Crystal; System; Method; Remark; Result
CH2C(a) → CHC(a) + H(a) on the Ir(111) surface with a preadsorbed nitrogen density of 3.9 atoms/nm²; 1.03 nm² cell; rev-vdW-DF2; this method missed its lab check on clean surfaces' barriers; "activation barrier from the adsorbed reactant 1.67 eV; reverse activation barrier from the separately adsorbed products 0.82 eV; energy of the transition state less that on the clean surface, both relative to the gas 0.66 eV"
the reaction Al(CH3)2Cl* → Al(CH3)2* + Cl* on Al-terminated θ-CuAl2(001) precovered with 2.2 dmap per nm²; 1.83 nm² cell, dmap: 1-dimethylamino-2-propoxide; rev-vdW-DF2; "this method missed its lab check on clean surfaces' barriers; the surface itself rearranges; getting through the layer probably has a higher barrier"; "activation barrier from the adsorbed reactant 0.44 eV; energy of the transition state relative to the gas-phase reactant -0.90 eV"
dissociation of adsorbed MoO2I2 into adsorbed MoO2I and I on NH-precovered Mo(110) (10.7 NH per nm²); 1.12 nm² cell; optB88-vdW//rev-vdW-DF2; "the same calculation in rev-vdW-DF2 missed its lab check on clean surfaces' barriers; the layer rearranges into a higher form than its reference, and a lower one may exist"; "activation barrier from the adsorbed reactant 0.99 eV; energy of the transition state relative to the gas-phase reactant -2.01 eV; energy of the transition state less that on the clean surface, both relative to the gas 3.84 eV"
the reaction SiCl4* → SiCl3* + Cl* on Si-terminated Mo3Si(110) precovered with 5.9 Si per nm²; 1.35 nm² cell; optB88-vdW//rev-vdW-DF2; the same calculation in rev-vdW-DF2 missed its lab check on clean surfaces' barriers; "activation barrier from the adsorbed reactant 1.11 eV; reverse activation barrier from the separately adsorbed products 1.22 eV; energy of the transition state relative to the gas-phase reactant 0.58 eV"
bond scission in adsorbed C2H2 to give 2 CH* on Rh(100); -; optB88-vdW//rev-vdW-DF2; the same calculation in rev-vdW-DF2 missed its lab check; "activation barrier from the adsorbed reactant 1.30 eV; energy of the transition state relative to the gas-phase reactant -1.90 eV"
the reaction AlH2(CH3)* → AlH(CH3)* + H* on Al-terminated D023-ZrAl3(110); -; rev-vdW-DF2; this method missed its lab check; "activation barrier from the adsorbed reactant 0.34 eV; energy of the transition state relative to the gas-phase reactant -1.87 eV"
the reaction AlH2(CH2CHCH2)* → AlH2* + CH2CHCH2* on Al-terminated Ni2Al3(10-11); -; r2SCAN+rVV10//rev-vdW-DF2; "the same calculation in rev-vdW-DF2 missed its lab check; the barrier may be too low, as DFT didn't follow the whole path"; "activation barrier from the adsorbed reactant 0.52 eV; energy of the transition state relative to the gas-phase reactant -2.39 eV"
reaction W(CH3)* → W* + CH3* on Si-terminated tetragonal WSi2(112) precovered with 14.5 Si per nm²; 1.24 nm² cell; rev-vdW-DF2; "this method missed its lab check on clean surfaces' barriers; the surface itself rearranges; the search may have missed a lower arrangement of the layer"; activation barrier from the adsorbed reactant 0.62 eV
elimination of one CH₃CH(CH₂)CH₃ ligand from surface-bound Al(CH₃CH(CH₂)CH₃)2(ethylcyclopentadienyl), leaving Al(CH₃CH(CH₂)CH₃)(ethylcyclopentadienyl)* and CH₃CH(CH₂)CH₃* on the Al/Ir-terminated (110) face of IrAl; -; rev-vdW-DF2; "this method missed its lab check; an adsorbate's ring lies on the surface, and has nearly left its metal; only an estimate, as no saddle converged"; activation barrier from the adsorbed reactant 0.56 eV
reaction cyclo[CH2CH2CH2CH2CH]* → cyclo[CH2CH2CH2CHCH]* + H* on Al-terminated NiAl(100); -; rev-vdW-DF2; this method missed its lab check; activation barrier from the adsorbed reactant 0.92 eV
reaction SiH2I2* → SiHI2* + H* on Si-terminated PtSi(011) (axes b < a < c) precovered with 3.8 CH3 per nm²; 1.58 nm² cell; rev-vdW-DF2; this method missed its lab check on clean surfaces' barriers; "activation barrier from the adsorbed reactant 0.21 eV; reverse activation barrier from the separately adsorbed products 1.58 eV"
the reaction CoCp(CO)2* → Co(cyclo[CCHCHCHCH])(CO)2* + H* on Co/Si-terminated CoSi(100) precovered with 6.4 Cl per nm²; 1.56 nm² cell; RPBE//rev-vdW-DF2; "the surface itself rearranges; the layer rearranges into a higher form than its reference, and a lower one may exist; the reactant is unbound in this method, so this means little"; activation barrier from the adsorbed reactant 1.02 eV
SiH2OCH(CH3)2* dissociation to SiHOCH(CH3)2* + H* on the Ti5Si3(0001) surface exposing both Si and Ti; -; optB88-vdW//rev-vdW-DF2; "the same calculation in rev-vdW-DF2 missed its lab check; the program warned about an electronic state; the barrier may be too low, as DFT didn't follow the whole path"; activation barrier from the adsorbed reactant 0.75 eV
the reaction cyclo[C(CH2CH3)(SiI3)CHCHCHCH]* → (EtCp)* + SiI3* on Ni/Si-terminated NiSi(010) (axes b < a < c); -; rev-vdW-DF2; "this method missed its lab check; the surface itself rearranges"; "activation barrier from the adsorbed reactant 0.60 eV; energy of the transition state relative to the gas-phase reactant -1.58 eV"
SiCH3* -> CH3* + Si* on Mo5Si3(110) with Si termination; -; RPBE//rev-vdW-DF2; a much lower path may exist; activation barrier from the adsorbed reactant 1.60 eV
reaction Ru(CH2CHCHCH2)(PhEt)* → Ru(CH2CHCHCH)(PhEt)* + H* on Ru(0001); PhEt: ethylbenzene; RPBE//rev-vdW-DF2; a bond is so stretched that an adsorbate may be little more than its pieces; activation barrier from the adsorbed reactant 0.59 eV